First-principles data

Crystal	Symmetry	Case	Method	Remark	¹⁰³Rh isotropic hyperfine coupling constant A_iso [MHz]	Anisotropic ¹⁰³Rh hyperfine constant b (A∥ = a + 2b) [MHz]
monoclinic ZrO₂	P2₁/c, #14	rhodium substitutional on zirconium (Rh(Zr)), charge +1, spin 1, about C1 symmetry, nucleus: Rh with 6 O at 1.82 to 2.14 Å, part of the defect and with the most spin	PBEsol on HSE06 geometries	transition-metal guests' couplings missed their lab check; the orbital term is left out, and may be large	23.6	-9.46